[r²SCAN] rhodium in No. 225, cleavage along the (311) plane, interlayer spacing 1.15 Å at the cleavage plane (remark: r2SCAN probably overstates the clean faces' magnetism): unrelaxed E_sep (opening δ = 1.05 Å) = 2.878 J/m2, unrelaxed E_sep (opening δ = 1.4 Å) = 3.725 J/m2, unrelaxed E_sep (opening δ = 1.9 Å) = 4.555 J/m2, unrelaxed E_sep (opening δ = 2.6 Å) = 5.168 J/m2, unrelaxed E_sep (opening δ = 3.6 Å) = 5.475 J/m2, ideal work of separation (rigid, fully separated) = 5.570 J/m2